Computed values

According to DFT-PBEsol, ordered BaSe₀.₂₅Te₀.₇₅ in Pmmm, no. 47 has a calculated direct gap Eg,dir of 1.481 eV. At the HSE06+BSE level, KNa₂BN₂ in I4/mmm, no. 139 shows an EB of the lowest-lying direct exciton of 0.898 eV. According to DFT-r2SCAN, MgSc₂HfO₆ in R3̄, no. 148 has a hole eff. mass (directional harmonic avg.) of 2.843 m₀. According to r2SCAN+D3(BJ)-ATM, BeZn4S3Te2 in R3m has an electron band mass of 0.20 m₀. According to DFT-PBEsol, AuSn2In in I4/mmm (remark: without LO-TO splitting) has a highest phonon wavenumber at q = 0 (without LO–TO splitting) of 130 1/cm. At the PET-OMAD-S (machine-learned potential) level, MgCdSi₂Sb₄ in I4̄, no. 82 shows a modulus of rigidity (Hill average) of 18.13 GPa, a Young's modulus (Voigt–Reuss–Hill average) of 48.19 GPa, a C11 of 63.95 GPa, a C12 of 38.41 GPa, a C13 of 40.22 GPa and a C33 of 57.85 GPa. According to PET-MAD-S 1.6 (machine-learned potential), SrAlF₆ in Fm3̄m, no. 225 (ε_biax = +1.2% in the (001) plane) (remark: without LO-TO splitting) has a highest phonon wavenumber at q = 0 (without LO–TO splitting) of 603 1/cm. At the MACE-MPA-0 (machine-learned potential) level, Pt₂Ni₃ in R3̄m, no. 166 shows a lowest q = 0 optical phonon frequency ν_opt (minus sign if imaginary) of 54.47 1/cm.